{"formula": "NaInSnO4", "sg": "I-4", "case": "cell parameters taken from NaInGeO4", "xc": "DFT-PBEsol", "ε_s": 6.7}
{"formula": "SrSn5Te6", "sg": "C2/m", "xc": "DFT-PBEsol", "calculated band gap [eV]": 0.31}
{"formula": "Co4Pt5", "sg": "I4/mmm", "xc": "EAM (force field)", "G_H [GPa]": 68.86, "aggregate Young's modulus Y (VRH) [GPa]": 189.1, "elastic stiffness constant C11 [GPa]": 359.6, "elastic stiffness constant C12 [GPa]": 167.3, "elastic stiffness constant C13 [GPa]": 221.5, "elastic stiffness constant C33 [GPa]": 300.5}
{"formula": "Sc2Ni2Ge", "sg": "Immm", "case": "+1% biaxial strain parallel to (010)", "xc": "DFT-r2SCAN", "lattice constant a [Å]": 4.052, "b-axis lattice constant [Å]": 5.000, "lattice parameter c [Å]": 7.821, "ρ_calc [g/cm3]": 5.867, "avg. NN distance r_NN [Å]": 2.508, "minimum first-shell distance around Ni [Å]": 2.359}
{"formula": "InAl2P2Sb", "sg": "P3m1", "case": "+3.6% biaxial strain in (0001), no Poisson relaxation", "xc": "vdW-DF2", "calculated band gap [eV]": 0.00}
{"formula": "K4Sr4AsPBi2", "sg": "I4mm", "xc": "DFT-HSE06", "lowest optical-branch frequency at the BZ center (negative for an imaginary mode) [cm-1]": -27.80}
{"formula": "NaGaSe2", "sg": "I-42d", "xc": "DFT-PBEsol", "V/N [Å^3/atom]": 26.1}
{"formula": "TiV2C2", "sg": "R-3m", "xc": "SevenNet-l3i5 (machine-learned potential)", "V/N [Å^3/atom]": 10.9}
{"formula": "K2CaIBr3", "sg": "Cm", "xc": "optB86b-vdW", "remark": "doubtful: it includes the strain energy of another functional's geometry", "mixing energy relative to K2CaBr4 and K2CaI4 in the C2/m structure [meV atom⁻¹]": -6.491}
{"formula": "Mg5ZnS3Se3", "sg": "R3", "xc": "OFR2", "V/N [Å^3/atom]": 23.4}
{"formula": "RbTaOIBr3", "sg": "P1", "xc": "HSE06+D3(BJ)", "remark": "doubtful", "orientationally averaged effective hole mass (harmonic average) [m₀]": 1.017}
{"formula": "Sc3In2Al2N7", "sg": "R-3m", "case": "+1% biaxial strain in the (0001) plane", "xc": "DFT-HSE06", "lattice constant a [Å]": 3.150, "lattice parameter c [Å]": 53.38, "ρ_calc [g/cm3]": 5.608, "avg. NN distance r_NN [Å]": 2.198, "minimum first-shell distance around In [Å]": 2.276, "longest In bond length in the first coordination shell [Å]": 2.301}
{"formula": "Ti3Ir2CoAl3", "sg": "P-62m", "xc": "SevenNet-l3i5 (machine-learned potential)", "bulk modulus B [GPa]": 202}
{"formula": "ordered CdAs1.25P0.75", "sg": "P2", "xc": "r²SCANh", "calculated band gap [eV]": 1.27}
{"formula": "dreyerite (BiVO4)", "case": "uniaxially strained by +4.5% along [001], zero transverse strain", "xc": "DFT-HSE06", "calculated minimum direct band gap [eV]": 3.844}
{"formula": "Ag3BiS4", "sg": "I-42m", "xc": "TM", "calculated band gap [eV]": 0.00}
{"formula": "Mg6PtAg", "sg": "I4/mmm", "xc": "PET-OMat-S (machine-learned potential)", "lowest optical-branch frequency at the BZ center (negative for an imaginary mode) [cm-1]": 46.79}
{"formula": "TaMoGe2Si2", "sg": "Amm2", "xc": "DFT-HSE06", "calculated band gap [eV]": 0.00}
{"formula": "Zr2RuSi2", "sg": "Immm", "case": "[001] axis strained uniaxially by -1%", "xc": "DFT-r2SCAN", "lattice constant a [Å]": 3.838, "b-axis lattice constant [Å]": 5.298, "lattice parameter c [Å]": 8.173, "ρ_calc [g/cm3]": 6.788, "avg. NN distance r_NN [Å]": 2.557, "minimum first-shell distance around Si [Å]": 2.399}
{"formula": "LiTa2NbO8", "sg": "Cm", "xc": "optB86b-vdW", "remark": "doubtful", "orientationally averaged effective hole mass (harmonic average) [m₀]": 3.811}
{"formula": "CdI2-type NiO2", "case": "[1-100] axis strained uniaxially by +0.8%", "xc": "vdW-DF2", "remark": "doubtful: it relaxed to a cell whose proportions differ from the given one's by over 8%", "lowest optical-branch frequency at the BZ center (negative for an imaginary mode) [cm-1]": 450.9}
{"formula": "Ti6Cd2Cu", "sg": "Fmmm", "case": "+2.25% uniaxial strain along [010], other dimensions held", "xc": "r²SCAN-L", "electronic DOS in a window of about ±0.2 eV centered on the Fermi energy [states/eV per atom]": 0.845}
{"formula": "BaSrAsI", "sg": "R3m", "case": "+0.8% biaxial strain parallel to (11-20)", "xc": "DFT (LDA)", "V/N [Å^3/atom]": 36.3}
{"formula": "Ba4SrAu2S7O", "sg": "Cm", "case": "+1.5% biaxial strain in the (100) plane", "xc": "RS-DDH", "calculated band gap [eV]": 1.41}